Calculated properties

Calculations on intact adsorbed SiH3 on Ru(0001), with a quarter layer of O in hcp hollows (2×2) (coverage 0.99 per nm²) with r2SCAN on r2SCAN+rVV10 geometries (remark: at best metastable, as a reacted form is lower) yield a work function of the adsorbate-covered surface of 5.13 eV.

With r2SCAN on r2SCAN+rVV10 geometries, we obtain for reacted B2H6 (split into B2H5 (on Mo and O) and H (on Mo)) on Mo(110) slab with a p(2×1) array of O adatoms in threefold-coordinated hollows (½ monolayer) (adsorbed at an areal density of 0.89/nm²) (remark: other products may be lower) a work function of the adsorbate-covered surface of 5.15 eV.